DFT results

formula & space group & case & method & remark & result \\
\hline
amorphous In-Zn oxide (In:Zn = 1:1) & - & In atom (bonded to 6 O at 2.09 to 2.30 Å), defect-free, quenched sample 6 & HSE06 on r2SCAN geometries & such values missed their lab check, which had only other elements; a learned potential made the glass & ¹¹⁵In quadrupolar coupling constant C_Q -160 MHz \\
the reaction cyclo[CH(O)CHCHCHCHCH]* → cyclo[CCHCHCH(O)CHCH]* + H* on Ir(100) & - & - & rev-vdW-DF2 & this method missed its lab check & activation energy from the adsorbed reactant 0.60 eV \\
amorphous-phase GaF3 & - & ligand transfer F* + TiCl4 → Cl* + TiFCl3, which hands Cl to a top Ga atom (originally bonded to 5 F), 1.39 nm² supercell & RPBE//r2SCAN+rVV10 & not checked against measurements; one site of one small amorphous model & energy change of reaction, separated reactants to products after desorption -0.58 eV; energy of reaction from the isolated reactants to the adsorbed products, without desorption 0.10 eV; ΔE_des of the gaseous product -0.68 eV \\
low-density a-InGaZnO4 model with ρ = 5.24 g·cm⁻³ & - & Zn atom (neighbours O at 1.87 and 1.91 Å; nearest metal In at 2.91 Å; 1.84 Å from the defect) at an O vacancy with one H 3.8 Å away (charge 0; as H on metal; the missing O was bonded to 1 In and 2 Zn; the metals nearest to the vacant site are Zn at 1.8 Å, In at 1.9 Å, Zn at 2.1 Å, Zn at 2.5 Å and Zn at 3.2 Å) & HSE06 on r2SCAN geometries & a learned potential made the glass; this form is never the stable one in HSE06 & Ns↑ − Ns↓ in the atom's PAW sphere 0.047 electrons; α minus β p-electron population in the atom's PAW sphere 0.047 electrons; d-projected spin population within the atomic PAW sphere 0.009 electrons \\
Cu(CH3N(CH2)CH2CH(CH3)O) adsorbed on Al/Cu-terminated θ-CuAl2(101) & - & - & rev-vdW-DF2 & the surface itself rearranges & d(Cu–C) in the adsorbate 2.03 Å; r_max(C–N), adsorbate-internal bonds 1.51 Å; longest intra-adsorbate C-C bond length 1.54 Å; d(C–O) in the adsorbate 1.44 Å \\
hydroxylated monoclinic HfO2(-111) surface (2.3 terminal OH/nm², 2.3 bridging OH/nm²) & - & O atom (in C6H14O3V; bonded to V) of the adsorbed product of the step O-H* + VO(OiPr)3 → O-VO(OiPr)2* + iPrOH, θ = 0.76 nm⁻² & PBEsol ΔSCF on r2SCAN+rVV10 geometries & not checked against measurements; the product may have lower forms & core-level O 1s binding-energy shift (relative to O bonded to V in gaseous VO(OiPr)3) -0.85 eV \\
ruthenium silicide RuSi & Pm-3m & Rh-for-Si substitution, chemical-potential range limited by precipitation of the pure elements or by vacancies forming spontaneously, without other compounds as competing phases & r2SCAN & not checked against measurements & solution energy of Rh under Ru-rich conditions, relative to bulk Rh 1.70 eV; solution energy of Rh under Si-rich conditions, relative to bulk Rh 1.97 eV \\
interstitial hydrogen in amorphous indium germanium oxide (In:Ge = 5:1) & - & realization no. 4 of the 155-atom cell, electron chemical potential at the CBM, atomic reference ½H2 & r2SCAN & a learned potential made the glass; the activation energy is too high, to judge by measurements on In-Ga-Zn oxides & sum of the lowest formation energy and the long-range migration barrier, charge +1 -0.40 eV \\
reaction Mo(C6H6)2* + O* → Mo(C6H6)* + cyclo[CH(O)CHCHCHCHCH]* on Mo(110) & - & - & harmonic transition-state theory on rev-vdW-DF2 & this method missed its lab check on barriers; an adsorbate's ring lies on the surface, and has nearly left its metal; the path may rise further; only an estimate, as no saddle converged & log10 of the reverse rate coefficient in s⁻¹ per surface site at 300 °C, for unit coverages of the reacting species -11.0 \\
GaN(10-10) with one NH2 on each surface Ga atom and one H on each surface N atom & - & C atom (in C2H3O2, which has no bond to the surface; bonded to 2 O and C) of reacted acetic acid (split into C2H3O2 (with no bond to the surface) and H (on N)), θ = 1.01 nm⁻² & r2SCAN+rVV10 & other products may be lower & distance from C to its nearest bonded O neighbour 1.25 Å; length of the longest carbon–oxygen bond 1.27 Å; d(C–C) 1.52 Å; height z (z = 0 at the top heavy atom of the adsorbate-free surface) 1.4 Å \\
Ga dangling bond (backed by three As) with Mg in place of the Ga near the interface of Al2O3 on In0.5Ga0.5As(110) & - & 0.8 Å inside In0.5Ga0.5As from its lower (110) interface with Al2O3 (interface 2) & r2SCAN & one site in one model; shallow levels aren't counted & stable charge state across the In0.5Ga0.5As band gap 0.00 e \\
RuAl intermetallic & Pm-3m & random distribution of Ru on the Al sublattice, 6.1 per 100 lattice sites, i.e. 12% of the Al sublattice, ferromagnetic initialization & PBEsol & - & electronic density of states at the Fermi energy, N(EF) 0.75 states/(eV atom) \\